DFT results

r2SCAN+rVV10 run on BiIn2SbS6 (Pmn21, #31) finished: compression modulus = 38 GPa